Crystal; Space group; System; Theory; Remark; Result; lab value
monoclinic Mn-Fe-Co compound Mn2Fe5Co3; P2/m; -; PBEsol; doubtful; "density 9.126 g cm⁻³; mean nearest-neighbor separation 2.412 Å; a-axis lattice constant 4.239 Å; b-axis length 2.437 Å; unit cell dimension c 10.08 Å; cell angle beta (conventional cell) 98.40 degrees"; -
triclinic Ru2As2TeSe; P-1; -; HSE06; -; "density 8.378 g cm⁻³; mean nearest-neighbor separation 2.456 Å; a-axis lattice constant 6.185 Å; b-axis length 6.210 Å; unit cell dimension c 6.267 Å; mean radius of the first coordination shell around the ruthenium site 2.529 Å"; -
tetragonal scandium zinc arsenide (ScZn4As2); P42/mnm; -; r2SCAN; -; "density 6.061 g cm⁻³; mean nearest-neighbor separation 2.686 Å; a-axis lattice constant 8.094 Å; unit cell dimension c 3.817 Å; mean bond length between the Zn site and its 9 nearest neighbours 2.732 Å"; -
trigonal LuHBrI; P-3m1; ordered P-3m1 structure with 15% unlike-atom pairs; HSE06+D3; -; "density 6.633 g cm⁻³; mean nearest-neighbor separation 2.592 Å; a-axis lattice constant 3.831 Å; unit cell dimension c 30.15 Å"; -
monoclinic iron cobalt silicide (FeCo3Si2); C2/m; ordered C2/m structure with 41% unlike-atom pairs; PBEsol; -; "density 7.717 g cm⁻³; mean nearest-neighbor separation 2.307 Å; a-axis lattice constant 11.49 Å; b-axis length 3.909 Å; unit cell dimension c 6.569 Å; cell angle beta (conventional cell) 122.6 degrees"; -
Sc2BiSb; P63/mmc; -; r2SCAN; -; "density 6.563 g cm⁻³; mean nearest-neighbor separation 2.965 Å"; -
tetragonal Rh-Co-Ni-Pt compound RhCo3Ni2Pt6; I4/mmm; -; PBEsol; -; "density 16.50 g cm⁻³; mean nearest-neighbor separation 2.621 Å; a-axis lattice constant 3.777 Å; unit cell dimension c 22.12 Å; mean radius of the first coordination shell around the platinum site 2.764 Å"; -
monoclinic potassium silver gold telluride (K2AgAuTe2); C2/m; -; r2SCAN; -; "density 5.063 g cm⁻³; mean nearest-neighbor separation 2.906 Å; a-axis lattice constant 8.580 Å; b-axis length 6.932 Å; unit cell dimension c 7.042 Å; cell angle beta (conventional cell) 91.80 degrees"; -
InB5P3Sb3; P3m1; -; r2SCAN; -; "density 5.054 g cm⁻³; mean nearest-neighbor separation 2.102 Å; a-axis lattice constant 3.374 Å; unit cell dimension c 20.90 Å; mean bond length between the B site and its 4 nearest neighbours 2.106 Å"; -
ScMn3Pt12; P4/mmm; -; PBEsol; -; "density 17.97 g cm⁻³; mean nearest-neighbor separation 2.737 Å; a-axis lattice constant 3.891 Å; unit cell dimension c 15.57 Å; mean bond length between the Pt site and its 12 nearest neighbours 2.752 Å"; -
monoclinic Ta-Ag compound Ta5Ag; C2/m; -; r2SCAN; -; "density 15.64 g cm⁻³; mean nearest-neighbor separation 2.827 Å; a-axis lattice constant 10.40 Å; b-axis length 3.428 Å; unit cell dimension c 6.361 Å; cell angle beta (conventional cell) 108.5 degrees"; -
triclinic CH3N3O2Se; P-1; -; r2SCAN+D3(BJ); -; "density 2.399 g cm⁻³; mean nearest-neighbor separation 1.267 Å; a-axis lattice constant 5.727 Å; b-axis length 6.024 Å; unit cell dimension c 7.581 Å; mean bond length between the Se site and its 2 nearest neighbours 1.611 Å"; -
CePtSi; P63/mmc; -; r2SCAN; -; "density 9.806 g cm⁻³; mean nearest-neighbor separation 2.679 Å; a-axis lattice constant 4.235 Å; unit cell dimension c 7.923 Å; mean bond length between the Pt site and its 3 nearest neighbours 2.445 Å"; -
MgCuZn4O6; P3; -; PBEsol; -; "density 5.222 g cm⁻³; mean nearest-neighbor separation 1.968 Å; a-axis lattice constant 5.618 Å; unit cell dimension c 5.180 Å; mean bond length between the Cu site and its 4 nearest neighbours 1.976 Å"; -
hexagonal nickel boride (Ni2B); P63/mmc; -; r2SCAN; -; "density 7.813 g cm⁻³; mean nearest-neighbor separation 1.999 Å; a-axis lattice constant 2.574 Å; unit cell dimension c 9.496 Å; mean bond length between the Ni site and its 3 nearest neighbours 1.999 Å"; Ni2B (CuAl2 type, I4/mcm): density = 7.9 g/cm³
orthorhombic Nb-Cu-Co-Al compound NbCu2CoAl2; Pmma; -; r2SCAN; -; "density 7.061 g cm⁻³; mean nearest-neighbor separation 2.488 Å; a-axis lattice constant 4.230 Å; b-axis length 2.824 Å; unit cell dimension c 13.10 Å; mean bond length between the Cu site and its 14 nearest neighbours 2.798 Å"; -